NiClBr, nanosheet by DFT (LDA) → maximum site-projected spin moment 1.335 Bohr magnetons
tetragonal LaGdPt2Bi2 (space group P-4m2, no. 115), 1/1 superlattice by DFT-r2SCAN → maximum site-projected spin moment 6.826 Bohr magnetons
trigonal ZnMnSeS (space group P3m1, no. 156), 2/2 superlattice by PBE+D2 → maximum site-projected spin moment 4.204 Bohr magnetons
tetragonal ScNbRuFe (space group P4mm, no. 99) by DFT-PBEsol (remark: doubtful) → maximum site-projected spin moment 0.186 Bohr magnetons
CoO2 (cobalt dioxide), nanosheet, bilayer, 0° twist, O atop Co by LDA+U → maximum site-projected spin moment 1.078 Bohr magnetons
orthorhombic Cu2CoSn (space group Cmcm, no. 63) by DFT (LDA) (remark: doubtful) → maximum site-projected spin moment 0.288 Bohr magnetons
NiBr2 (nickel(II) bromide), nanosheet by PBE+D3(BJ) → maximum site-projected spin moment 1.371 Bohr magnetons
TiVCo4Sn2 (space group P4/nmm), 2 + 2 superlattice by LDA (VWN) → maximum site-projected spin moment 0.941 Bohr magnetons
trigonal GdScO3 (gadolinium scandate) (space group P-3m1, no. 164), 4/4 superlattice by DFT-PBE → maximum site-projected spin moment 6.743 Bohr magnetons
rhombohedral Bi2ScFeO6 (space group R3, no. 146), 2/2 superlattice by AM05 → maximum site-projected spin moment 3.955 Bohr magnetons
paraelectric hexagonal yttrium manganite (space group P6_3/mmc, no. 194) by DFT (LDA) → maximum site-projected spin moment 3.417 Bohr magnetons [experiment: YMnO3 (hexagonal, P63cm): ordered moment 3.3 μB (for Mn, 10 K, neutron powder diffraction)]
tetragonal MnPdNi2 (space group I-4m2, no. 119) by DFT-PBEsol (remark: not the ground state) → maximum site-projected spin moment 3.315 Bohr magnetons
hexagonal ordered CsVI1.5Br1.5 (space group P-6m2, no. 187), 1/1 superlattice by PBEsol0 → maximum site-projected spin moment 2.671 Bohr magnetons
cubic V6NiSi (space group Pm-3, no. 200), 1/1 superlattice by DFT (LDA) → maximum site-projected spin moment 0.000 Bohr magnetons
orthorhombic Fe4NiPtB6 (space group Amm2, no. 38), 1/1 superlattice by DFT-PBEsol → maximum site-projected spin moment 0.851 Bohr magnetons
siderite (iron carbonate) (space group R-3c, no. 167) by DFT-HSE06 → maximum site-projected spin moment 3.704 Bohr magnetons [experiment: ordered moment 5 μB (calcite type, for Fe, neutron diffraction)]